We ran GGA-PBEsol on AlCoRhZr (space group F-43m) (remark: not the ground state) and found that its formation energy per atom is -0.72 eV/atom.
We ran HSE06+D3(BJ) on AsBiS (space group C2/m) (under an applied pressure of 1 GPa) (remark: doubtful) and found that its calculated E_g is 0.26 eV.